First-principles data

Task: estimate the r2SCAN+rVV10 with HSE06 band edges result for the trigonal CuScS2(11-20)/tetragonal LaCuOS(001) heterojunction.
Answer: barrier height for holes going from CuScS2 to LaCuOS -0.0715 eV and barrier height for electrons going from LaCuOS to CuScS2 -1.08 eV

Task: estimate the r2SCAN+rVV10 result for Pm-3n Nb3Au(110) on Pbam Bi2Al4O9(001).
Answer: shortest interfacial contact distance 1.86 Å and interfacial dipole 0.745 eV

Task: estimate the r2SCAN+rVV10 with HSE06 band edges result for the rhombohedral RbLaSe2(10-14)/cubic GaAs(110) heterojunction.
Answer: barrier height for holes going from RbLaSe2 to GaAs -1.12 eV and barrier height for electrons going from GaAs to RbLaSe2 0.447 eV

Task: estimate the a dielectric-dependent hybrid with spin–orbit coupling result for NaTaO3/KTaO3 on KTaO3(001).
Answer: barrier height for holes going from NaTaO3 to KTaO3 0.0400 eV, computed band gap E_g of NaTaO3 4.06 eV and computed band gap E_g of KTaO3 3.77 eV

Task: estimate the r2SCAN+rVV10 with HSE06 band edges result for I41/amd ScVO4(101) on P-4m2 HgCdTe2(100) [zincblende (110)].
Answer: barrier height for holes going from ScVO4 to HgCdTe2 -3.08 eV and barrier height for electrons going from HgCdTe2 to ScVO4 0.628 eV

Q: What does r2SCAN+rVV10 give for a film of Ta(110) on HfO2(101) (tetragonal zirconia type) (remark: this method failed a lab check: a work of adhesion's change between two substrates)?
A: The W_sep is 2.31 J m⁻², the work of adhesion (capped at twice the metal surface energy) is 2.31 J m⁻² and the wetting angle is 101 °.

Q: What does r2SCAN+rVV10 give for V6AlGe (Pm-3) (remark: the magnetic order is undecided)?
A: The maximum on-site magnetic moment is 0.28 μ_B, the magnetic polarization J is 0.26 T, the abs((N_↑ − N_↓)/(N_↑ + N_↓)) at E_F is 24 % and the energy by which FM order is favored over the best competing order is 4 meV per magnetic atom.

Task: estimate the r2SCAN+rVV10 with HSE06 band edges result for the tetragonal La2Pd2O5(110)/tetragonal NiF2(101) heterojunction.
Answer: barrier height for holes going from La2Pd2O5 to NiF2 2.43 eV and barrier height for electrons going from NiF2 to La2Pd2O5 -0.702 eV

Task: estimate the r2SCAN+rVV10 with HSE06 band edges result for the monoclinic ScAl3N4(010) [wurtzite (11-20)]/orthorhombic CsCuO(110) heterojunction.
Answer: barrier height for holes going from ScAl3N4 to CsCuO -2.05 eV and barrier height for electrons going from CsCuO to ScAl3N4 0.806 eV

Q: What does r2SCAN+rVV10 give for orthorhombic LiB3O5(100)/cubic InP(110)?
A: The W_sep is 0.500 J m⁻², the shortest interfacial contact distance is 2.15 Å and the interfacial dipole is -2.26 eV.

Q: What does r2SCAN give for Os on InGaP2(110)?
A: The interfacial energy σ is 1.72 J m⁻².

Q: What does r2SCAN+rVV10 give for cubic HfC(100)/hexagonal Ru(0001)?
A: The W_sep is 3.37 J m⁻², the shortest interfacial contact distance is 2.15 Å and the contact potential difference Φ(HfC) − Φ(Ru) is -0.958 eV.

Task: estimate the r2SCAN+rVV10 with HSE06 band edges result for hexagonal C(0001)/orthorhombic Cs2S(001) (remark: this method failed a lab check: a barrier's change between two metals on one substrate).
Answer: n-type Schottky barrier 2.71 eV and p-type Schottky barrier 0.510 eV

Task: estimate the r2SCAN+rVV10 result for cubic K(111)/rhombohedral Bi2Se3(0001).
Answer: shortest interfacial contact distance 3.20 Å and interfacial dipole -2.20 eV

Q: What does r2SCAN+rVV10 with HSE06 band edges give for the rhombohedral CdCN2(01-12)/cubic CdS(110) heterojunction?
A: The barrier height for holes going from CdCN2 to CdS is 0.647 eV and the barrier height for electrons going from CdS to CdCN2 is 2.13 eV.

Task: estimate the r2SCAN+rVV10 with HSE06 band edges result for the tetragonal Rb2HgO2(001)/hexagonal BN(0001) heterojunction.
Answer: barrier height for holes going from Rb2HgO2 to BN 2.85 eV and barrier height for electrons going from BN to Rb2HgO2 0.728 eV

Q: What does r2SCAN+rVV10 give for Pm-3n Mo3Ge(111) on Pnma SrZnO2(001) (remark: this method failed a lab check: work of separation)?
A: The W_sep is 2.53 J m⁻².

Q: What does r2SCAN give for Nb5Se4 (I4/m)?
A: The volume per atom is 18.9 A^3/atom.

Q: What does r2SCAN give for Zr3Ru/amorphous HfO2 (remark: a learned potential made the glass; this method failed a lab check: effective work function on HfO₂)?
A: The effective work function (EWF) is 3.45 eV.

Task: estimate the r2SCAN+rVV10 with HSE06 band edges result for Im-3m Mo(100) on Fm-3m SrTe(100) (remark: this method failed a lab check: a barrier's change between two metals on one substrate).
Answer: n-type Schottky barrier 0.272 eV and p-type Schottky barrier 1.93 eV

Q: What does r2SCAN+rVV10 with HSE06 band edges give for cubic TmIn3(100)/cubic PbSe(100) (remark: this method failed a lab check: a barrier's change between two metals on one substrate; 4f levels left out)?
A: The p-type Schottky barrier is 0.948 eV.

Task: estimate the r2SCAN+rVV10 result for cubic PbTe(100)/cubic CdTe(100).
Answer: W_sep 0.559 J m⁻², shortest interfacial contact distance 3.12 Å and interfacial dipole -0.483 eV

Task: estimate the r2SCAN with HSE06 band edges result for the Ta/AlGaAs2(001) metal-semiconductor junction (remark: this method failed a lab check: a barrier's change between two contacts on one III–V crystal; this method failed a lab check: a barrier's change between two nitrides or other such compounds on Si or Ge).
Answer: n-type Schottky barrier 0.881 eV and p-type Schottky barrier 0.858 eV

Q: What does r2SCAN+rVV10 give for cubic Al(110)/triclinic Ca2V2O7(101), lattice match 3?
A: The shortest interfacial contact distance is 1.80 Å and the interfacial dipole is 0.685 eV.

Q: What does r2SCAN+rVV10 give for P-6m2 MoC(11-20) on Pnma Ni2Ge(001), fit 3?
A: The W_sep is 4.40 J m⁻², the shortest interfacial contact distance is 1.84 Å and the contact potential difference Φ(MoC) − Φ(Ni2Ge) is -0.452 eV.

Task: estimate the r2SCAN+rVV10 result for R-3c GaBO3(10-14) on I4/mmm Sr4P2O(001).
Answer: W_sep 1.02 J m⁻², shortest interfacial contact distance 2.28 Å and interfacial dipole 0.425 eV

Task: estimate the r2SCAN+rVV10 with HSE06 band edges result for the tetragonal BiOCl(001)/cubic CdSe(100) heterojunction.
Answer: barrier height for holes going from BiOCl to CdSe -2.68 eV and barrier height for electrons going from CdSe to BiOCl -0.710 eV

Task: estimate the r2SCAN+rVV10 result for cubic CdTe(100)/tetragonal BaTe2(112).
Answer: W_sep 0.540 J m⁻², shortest interfacial contact distance 2.80 Å and interfacial dipole 0.807 eV

Q: What does r2SCAN+rVV10 give for monoclinic Co2Al9(001)/hexagonal Ru(10-10), lattice match 2?
A: The W_sep is 4.67 J m⁻², the shortest interfacial contact distance is 2.37 Å and the contact potential difference Φ(Co2Al9) − Φ(Ru) is -0.721 eV.

Task: estimate the r2SCAN+rVV10 with HSE06 band edges result for the tetragonal NaMgAs(001)/SiO2(001) [I-42d] heterojunction.
Answer: barrier height for holes going from NaMgAs to SiO2 4.73 eV and barrier height for electrons going from SiO2 to NaMgAs -1.34 eV

Q: What does r2SCAN+rVV10 give for orthorhombic La3TaO7(110)/GaSe(0001) [P-6m2]?
A: The W_sep is 0.298 J m⁻², the shortest interfacial contact distance is 2.94 Å and the interfacial dipole is -0.214 eV.

Q: What does r2SCAN+rVV10 give for cubic BAs(110)/cubic GaAs(110)?
A: The W_sep is 1.18 J m⁻², the shortest interfacial contact distance is 2.05 Å and the interfacial dipole is 0.608 eV.